Calculated properties

## Al₂NiO₄ in I4₁/amd, tetragonal
HSE06 results
largest single-site spin moment (m_max): 1.751 Bohr magnetons